1. SiGeO$_{4}$ in the SSZ-35 (STF) framework at 6 bar and 345 K: PBE-D3(BJ) energy above the quartz form 17.8 kJ/mol per T
2. SiO$_{2}$ with ATO topology at 330 K and 4 bar: PBE-D3(BJ) energy above the quartz form 8.5 kJ/mol per T
3. CAN-type AlPO4 at 340 K and 6 bar: PBE-D3(BJ) energy above the quartz form 10.4 kJ/mol per T